crystal	symmetry	case	method	remark	result	observed
Pt2CuAl	P4/mmm	Cd substituting for Cu, 1 in 8	GGA-PBEsol	-	substitution energy E_sub 0.52 eV	-
LiScAuAl	F4̄3m	(110) face, 6.8 Å film	PET-OMat-S (machine-learned potential)	-	surface energy per unit area 1.21 J m⁻²	-
RuB2	Pmmn	-	PET-OMat-S (machine-learned potential)	-	formation energy per atom -0.27 eV atom⁻¹	-
CdZn₇S₈	Pm	substitutional Hg impurity at the Zn site (site 4 of 7), 1 in 14	HSE06	-	calculated widest band gap in the vicinity of the Fermi level 2.810 eV; calculated highest occupied to lowest unoccupied eigenvalue gap 2.810 eV	-
L21 ZrCu₂In	-	(110) face, 6.7 Å film	GGA-PBEsol	-	surface energy per unit area 1.66 J m⁻²	-
Zr₂TiS₆	C2/m	isolated sheet, 2 layers	rVV10	-	calculated bandgap 0.63 eV	-
CdGePAs	C2	substitutional In impurity at the Ge site, 1 in 10	GGA-PBEsol	-	substitution energy E_sub 0.33 eV	-
Na₃TaS₄	I4̄2m	substitutional Ru impurity at the Ta site, 1 in 5	GGA-PBEsol	-	substitution energy E_sub 4.35 eV	-
Cd₃Zn₂S₃Te₂	I4̄m2	(100) face, 6.3 Å film	r²SCAN	-	surface energy per unit area 0.38 J m⁻²	-
LaCr₂Ge₂C	P4/mmm	-	mBEEF	doubtful	net magnetic moment μ 0.51 μ_B/atom	-
RuRh2Ga3	P-3m1	-	mTASK	-	DOS within ~0.4 eV of EF 0.200 states/eV per atom	-
InSbS₄	P2/m	isolated sheet, 2 layers	r2SCAN+rVV10	-	nearest-neighbor distance averaged over all atoms 2.533 angstrom; out-of-plane distance between the outermost atoms 8.924 angstrom; average interlayer spacing 5.943 angstrom	-
Mn₅NiS₈	I4̄m2	-	PBEsol+DMFT	-	highest long-lived on-site d-electron moment in the paramagnetic (PM) phase 3.650 μ_B; largest equal-time local magnetic moment of any d shell 3.815 μ_B	-
Ca2Zn3	Immm	-	HSE06	-	calculated bandgap 0.00 eV	-
TiGeO₄	I4̄m2	(100) face, 7.4 Å film	LDA	-	calculated minimum direct band gap 3.064 eV	-
Mn₂B	I4/mcm	-	r²SCAN	-	lattice constant a 5.022 angstrom; lattice parameter c 4.069 angstrom	a = 5.15, c = 4.21 Å (CuAl2 type (C16))